First-principles data

compound, space group, case, method, remark, magnetic moment [Bohr magnetons per atom], measured
Mn₄CoNi₅, "P4/mmm, tetragonal", -, GGA-PBE, -, 2.01, -
Pt4Co2Ge3, Amm2, -, GGA-PBEsol, -, 0.17, -
BaNi₄Sn₂, "I4/mcm, tetragonal", -, GGA-PBE, -, 0.00, -
chromium niobate, "Cmmm, orthorhombic", +0.75% uniaxial strain along [010], GGA-PBE, -, 0.50, -
Mn₂Ge₂Se₂TeS, "Pm, monoclinic", -, optB88-vdW, not the ground state, 1.23, -
CaBe₃Co, "Cmcm, orthorhombic", -, GGA-PBE, -, 0.00, -
SrCuVF₆, "P-31c, trigonal", -, r2SCAN meta-GGA, -, 0.22, -
La₂TiFeO₆, "P4/mmm, tetragonal", -, GGA-PBE, -, 0.33, -
HfVSe2Te2, -, "sheet, on the lattice of HfTaSe2Te2", GGA-PBE, -, 0.24, -
VCuO2, P63/mmc, at 3 GPa, PW91, -, 0.50, -
Ba₃Fe₂MoO₉, "P6₃/mmc, hexagonal", -, r2SCAN meta-GGA, -, 0.00, -
Mn₆In₂CN, "P4/mmm, tetragonal", -1.5% biaxial strain in the (001) plane, GGA-PBE, -, 0.78, -
MnNiP, "P-62m, hexagonal", -, r2SCAN meta-GGA, -, 0.95, -
Mn₂Fe₂CoNi₃, "P4mm, tetragonal", +3% biaxial strain in the (001) plane, GGA-PBEsol, -, 1.16, -
Mn₃Al, "Fm-3m, cubic", -, WC, not the ground state, 0.60, -
TiTaO₄, "I-4m2, tetragonal", -, GGA-PBE, -, 0.13, -
α-manganese(III) oxide, "Ia-3, cubic", +0.75% uniaxial strain along [001], PBE+U, -, 1.60, -
Fe₂PtNi, "Cmmm, orthorhombic", -3% biaxial strain in the (010) plane, GGA-PBE, -, 1.56, -
RuAl₃, "Cmmm, orthorhombic", on the lattice of AgAl3, GGA-PBEsol, -, 0.05, -
Na₄CuPdF₈, "P-1, triclinic", "+2.4% biaxial strain in the (001) plane, other dimensions held", r2SCAN meta-GGA, -, 0.07, -
YFe₄Al₈, "I4/mmm, tetragonal", -, RPBE, -, 0.42, -
KLaVO4, Pbcm, -, r2SCAN meta-GGA, -, 0.00, -
iron selenide, "Fm-3m, cubic", -, rev-vdW-DF2, not the ground state, 1.43, -
VNbO4, P21/c, spins ferromagnetic, GGA-PBEsol, -, 0.33, -
V₃MoO₆, "R3, rhombohedral", on the lattice of Nb3MoO6, SCAN, doubtful, 0.30, -
manganese sulfide, "P6₃/mmc, hexagonal", at 20 GPa, GGA-PBE, -, 0.00, -
MgLaTiO₄, "I4mm, tetragonal", -, TPSS, -, 0.14, -
B2 iron rhodium, "Pm-3m, cubic", -, DFT-LDA, -, 2.12, "saturation moment per atom 1.85 μB (CsCl-type, polycrystal, 52.0 at.% Rh; high-temperature ferromagnetic phase, extrapolated to 0 K, magnetization)"
hexagonal iron telluride, "P6₃/mmc, hexagonal", -, GGA-PBEsol, -, 0.75, -
MgNiGe, "Pnma, orthorhombic", -, GGA-PBE, -, 0.00, -
iron(II) oxide, "P4₂/mmc, tetragonal", on the lattice of CuO, r2SCAN meta-GGA, -, 2.00, -
NbTiV₂O₈, "Pm, monoclinic", -, GGA-PBE, -, 0.25, -